First-principles data

Calculations on the (010) surface of θ (C2/m) Al2O3 (with water at a chemical potential of -1.5 eV from a free molecule's energy at 0 K, lowest termination found) with r2SCAN+rVV10 (remark: this method missed its lab check) yield a surface energy of 1.75 J/m2.